DFT results

* amorphous In-Ga-Zn-O (In:Ga:Zn = 2:1:3), metal atom (of those within 4 Å) whose 1s level changes most at an O vacancy (charge +2): HSE06 on r2SCAN geometries (remark: such values missed their lab check, which had only other elements; a learned potential made the glass) size of the quadrupole coupling C_Q of ¹¹⁵In (mean over 4 sites where that is In) 410 MHz, size of the quadrupole coupling C_Q of ¹¹⁵In (lowest of 4 sites where that is In) 359 MHz, size of the quadrupole coupling C_Q of ¹¹⁵In (highest of 4 sites where that is In) 461 MHz, scatter (1σ) of the size of the quadrupole coupling C_Q of ¹¹⁵In (over 4 sites where that is In) 42 MHz
* amorphous In-Ga oxide (In:Ga = 2:1), nearest metal to an H on metal at interstitial H (charge -1): LAK on r2SCAN geometries (remark: such values missed their lab check, which had only other elements; a learned potential made the glass; some sites include a lasting rearrangement of the glass; most sites probably have a lower form) size of the quadrupole coupling C_Q of ¹¹⁵In (mean over 6 sites where that is In) 222 MHz, size of the quadrupole coupling C_Q of ¹¹⁵In (lowest of 6 sites where that is In) 119 MHz, size of the quadrupole coupling C_Q of ¹¹⁵In (highest of 6 sites where that is In) 386 MHz, scatter (1σ) of the size of the quadrupole coupling C_Q of ¹¹⁵In (over 6 sites where that is In) 101 MHz
* amorphous In-Ga-Zn-O (In:Ga:Zn = 5:1:6), metal with a share of the trapped electrons at an O vacancy holding one H (charge -1; with two electrons trapped on metals): r²SCAN (remark: such values missed their lab check, which had only other elements; a learned potential made the glass; most sites may ionize in a larger cell; some sites aren't minima in HSE06; some sites include a lasting rearrangement of the glass; most sites are probably less stable than at charge +1) size of the quadrupole coupling C_Q of ¹¹⁵In (mean over 14 sites where that is In) 249 MHz, size of the quadrupole coupling C_Q of ¹¹⁵In (lowest of 14 sites where that is In) 88 MHz, size of the quadrupole coupling C_Q of ¹¹⁵In (highest of 14 sites where that is In) 372 MHz, scatter (1σ) of the size of the quadrupole coupling C_Q of ¹¹⁵In (over 14 sites where that is In) 83 MHz, size of the quadrupole coupling C_Q of ¹¹⁵In (mean over the 4 sites where it's bonded to 3 O) 300 MHz, size of the quadrupole coupling C_Q of ¹¹⁵In (mean over the 4 sites where it's bonded to 3 O and 1 H) 297 MHz
* non-crystalline InGaZnO$_{4}$ formed by cooling at 270 kelvin per picosecond, metal with a share of the trapped electrons at an O vacancy (charge 0): LAK on r2SCAN geometries (remark: such values missed their lab check, which had only other elements; a learned potential made the glass; some sites aren't minima in HSE06; some sites include a lasting rearrangement of the glass) size of the quadrupole coupling C_Q of ¹¹⁵In (mean over the 7 sites where it's bonded to 5 O) 234 MHz
* amorphous In-Ga-Zn-O (In:Ga:Zn = 2:1:2), metal atom (of those within 4 Å) whose 1s level changes most at an O vacancy (charge +2): LAK on r2SCAN geometries (remark: such values missed their lab check, which had only other elements; a learned potential made the glass; some sites include a lasting rearrangement of the glass) size of the quadrupole coupling C_Q of ¹¹⁵In (mean over 9 sites where that is In) 314 MHz, size of the quadrupole coupling C_Q of ¹¹⁵In (lowest of 9 sites where that is In) 218 MHz, size of the quadrupole coupling C_Q of ¹¹⁵In (highest of 9 sites where that is In) 623 MHz, scatter (1σ) of the size of the quadrupole coupling C_Q of ¹¹⁵In (over 9 sites where that is In) 126 MHz, size of the quadrupole coupling C_Q of ¹¹⁵In (mean over the 3 sites where it's bonded to 4 O) 381 MHz, size of the quadrupole coupling C_Q of ¹¹⁵In (mean over the 4 sites where it's bonded to 5 O) 284 MHz
* amorphous In-Ga-Zn-O (In:Ga:Zn = 3:2:1), nearest metal to an H on metal at interstitial H (charge -1): HSE06 on r2SCAN geometries (remark: such values missed their lab check, which had only other elements; a learned potential made the glass; some sites aren't minima in HSE06; most sites probably have a lower form) size of the quadrupole coupling C_Q of ¹¹⁵In (mean over 4 sites where that is In) 291 MHz, size of the quadrupole coupling C_Q of ¹¹⁵In (lowest of 4 sites where that is In) 181 MHz, size of the quadrupole coupling C_Q of ¹¹⁵In (highest of 4 sites where that is In) 496 MHz, scatter (1σ) of the size of the quadrupole coupling C_Q of ¹¹⁵In (over 4 sites where that is In) 142 MHz
* amorphous In-Ga-Zn-O (In:Ga:Zn = 4:1:1), nearest metal to an H on metal at an O vacancy holding two H (charge 0): LAK on r2SCAN geometries (remark: such values missed their lab check, which had only other elements; a learned potential made the glass; most sites include a lasting rearrangement of the glass) size of the quadrupole coupling C_Q of ¹¹⁵In (mean over 5 sites where that is In) 194 MHz, size of the quadrupole coupling C_Q of ¹¹⁵In (lowest of 5 sites where that is In) 75 MHz, size of the quadrupole coupling C_Q of ¹¹⁵In (highest of 5 sites where that is In) 256 MHz, scatter (1σ) of the size of the quadrupole coupling C_Q of ¹¹⁵In (over 5 sites where that is In) 70 MHz
* amorphous In-Ga-Zn oxide (In:Ga:Zn = 1:2:1), metal with a share of the trapped electrons at interstitial H (charge -1; with two electrons trapped on metals): HSE06 on r2SCAN geometries (remark: such values missed their lab check, which had only other elements; a learned potential made the glass; some sites may ionize in a larger cell; most sites include a lasting rearrangement of the glass; most sites are probably less stable than at charge +1) size of the quadrupole coupling C_Q of ¹¹⁵In (mean over 14 sites where that is In) 348 MHz, size of the quadrupole coupling C_Q of ¹¹⁵In (lowest of 14 sites where that is In) 221 MHz, size of the quadrupole coupling C_Q of ¹¹⁵In (highest of 14 sites where that is In) 478 MHz, scatter (1σ) of the size of the quadrupole coupling C_Q of ¹¹⁵In (over 14 sites where that is In) 73 MHz, size of the quadrupole coupling C_Q of ¹¹⁵In (mean over the 5 sites where it's bonded to 3 O) 393 MHz, size of the quadrupole coupling C_Q of ¹¹⁵In (mean over the 7 sites where it's bonded to 4 O) 328 MHz
* amorphous In-Ga-Zn-O (In:Ga:Zn = 10:1:1), nearest metal to an H on metal at an O vacancy holding one H (charge +1): HSE06 on r2SCAN geometries (remark: such values missed their lab check, which had only other elements; a learned potential made the glass) size of the quadrupole coupling C_Q of ¹¹⁵In (mean over 11 sites where that is In) 179 MHz, size of the quadrupole coupling C_Q of ¹¹⁵In (lowest of 11 sites where that is In) 68 MHz, size of the quadrupole coupling C_Q of ¹¹⁵In (highest of 11 sites where that is In) 336 MHz, scatter (1σ) of the size of the quadrupole coupling C_Q of ¹¹⁵In (over 11 sites where that is In) 86 MHz, size of the quadrupole coupling C_Q of ¹¹⁵In (mean over the 7 sites where it's bonded to 4 O and 1 H) 202 MHz, size of the quadrupole coupling C_Q of ¹¹⁵In (mean over the 3 sites where it's bonded to 5 O and 1 H) 161 MHz
* amorphous In-Ga-Zn oxide (In:Ga:Zn = 3:1:1), nearest metal to an H on metal at interstitial H (charge -1): HSE06 on r2SCAN geometries (remark: such values missed their lab check, which had only other elements; a learned potential made the glass; most sites include a lasting rearrangement of the glass; most sites probably have a lower form) size of the quadrupole coupling C_Q of ¹¹⁵In (mean over 10 sites where that is In) 300 MHz, size of the quadrupole coupling C_Q of ¹¹⁵In (lowest of 10 sites where that is In) 172 MHz, size of the quadrupole coupling C_Q of ¹¹⁵In (highest of 10 sites where that is In) 452 MHz, scatter (1σ) of the size of the quadrupole coupling C_Q of ¹¹⁵In (over 10 sites where that is In) 85 MHz, size of the quadrupole coupling C_Q of ¹¹⁵In (mean over the 3 sites where it's bonded to 4 O and 1 H) 319 MHz, size of the quadrupole coupling C_Q of ¹¹⁵In (mean over the 7 sites where it's bonded to 5 O and 1 H) 293 MHz
* amorphous form of In$_{2}$O$_{3}$, metal with a share of the trapped electrons at interstitial H (charge -1; with two electrons trapped on metals): LAK on r2SCAN geometries (remark: such values missed their lab check, which had only other elements; a learned potential made the glass; most sites may ionize in a larger cell; some sites aren't minima in HSE06; most sites include a lasting rearrangement of the glass; most sites are probably less stable than at charge +1) size of the quadrupole coupling C_Q of ¹¹⁵In (mean over the 5 sites where it's bonded to 5 O) 170 MHz
* amorphous In-Ga-Zn-O (In:Ga:Zn = 3:1:2), metal atom (of those within 4 Å) whose 1s level changes most at interstitial H (charge +1): HSE06 on r2SCAN geometries (remark: such values missed their lab check, which had only other elements; a learned potential made the glass; some sites aren't minima in HSE06; some sites include a lasting rearrangement of the glass) size of the quadrupole coupling C_Q of ¹¹⁵In (mean over 10 sites where that is In) 237 MHz, size of the quadrupole coupling C_Q of ¹¹⁵In (lowest of 10 sites where that is In) 127 MHz, size of the quadrupole coupling C_Q of ¹¹⁵In (highest of 10 sites where that is In) 341 MHz, scatter (1σ) of the size of the quadrupole coupling C_Q of ¹¹⁵In (over 10 sites where that is In) 73 MHz, size of the quadrupole coupling C_Q of ¹¹⁵In (mean over the 4 sites where it's bonded to 5 O) 246 MHz, size of the quadrupole coupling C_Q of ¹¹⁵In (mean over the 6 sites where it's bonded to 6 O) 231 MHz